Computed values

Within r²SCAN+rVV10, La3S4 (#166) is found to have a density of states within about 0.2 eV of the Fermi level of 0.313 states/eV per atom, a shear modulus (Hill average) of 13.48 GPa, a Young's modulus (Hill average) of 35.91 GPa, an elastic constant C11 of 91.34 GPa, an elastic constant C12 of 31.42 GPa and an elastic constant C13 of 19.22 GPa.
Within DFT (PBEsol), Ti8Ni3Ag (#123) is found to have a bulk modulus of 146 GPa.
Within MACE-MPA-0 (machine-learned potential), Ir4AgCu (Amm2) (-1.2% uniaxial strain along [010]) is found to have a volume of 15 Å³/atom.
Si3Ge7 (#119) (+2.4% [100] uniaxial strain, lateral dimensions fixed) was studied in HSE06 hybrid DFT, where its mean distance to the nearest neighbour equals 2.431 Å, its shortest distance from Si to its first shell of neighbours equals 2.388 Å and its longest distance from Si to its first shell of neighbours equals 2.441 Å.
Hf4ZnGaN2 (#187) was studied in r2SCAN meta-GGA, where its lattice constant a equals 3.207 Å, its lattice constant c equals 13.78 Å, its density equals 11.86 g/cm³ and its mean distance to the nearest neighbour equals 2.390 Å.
Within SevenNet-0 (machine-learned potential), Ca2CdZnSe4 (Fmm2) is found to have a volume of 31 Å³/atom.
HfZrTi2As2 (#107) was studied in DFT (PBEsol), where its volume equals 17 Å³/atom.
Zn2SnGeW2O12 (#147) was studied in evGW0@r²SCAN, where its calculated smallest direct gap equals 4.223 eV.
Ta2FeCo2 (Immm) was studied in WC, where its net magnetic moment equals 0.4 μB/atom.
Within r²SCAN+rVV10, MoSn3S7Te (#156) is found to have a formation energy of -0.5 eV/atom.
Within r2SCAN meta-GGA, AgC5N6H3 (#14) ([001] axis strained uniaxially by -1.2%) (remark: without LO-TO splitting) is found to have a highest zone-center phonon frequency of 3196 cm-1.
MgZrIrIn (F-43m) was studied in SevenNet-0 (machine-learned potential) (remark: without LO-TO splitting), where its highest zone-center phonon frequency equals 236 cm-1.